- tetragonal MgMnSe2 (P4/mmm), 3 + 3 superlattice: GGA-PBEsol (remark: not the ground state) average volume per atom 19.5 Å^3/atom